Computed values

crystal & symmetry & method & result \\
\hline
ordered LaCoSn0.5Si0.5 & P4mm, No. 99 & DFT-r2SCAN & ρλ along the worst axis 72.1 ×10⁻¹⁶ Ω m²; current spin polarisation P 21 % \\
La2ZnGe2 & C2/m, No. 12 & DFT-r2SCAN & ρλ along the worst axis 54.5 ×10⁻¹⁶ Ω m²; current spin polarisation P 8 % \\
Na3HgF6 & R3, No. 146 & DFT-r2SCAN & ρλ along the worst axis 117 ×10⁻¹⁶ Ω m²; current spin polarisation P -100 % \\
Nb2PtN & Cmcm, No. 63 & DFT-r2SCAN & ρλ along the worst axis 65.4 ×10⁻¹⁶ Ω m² \\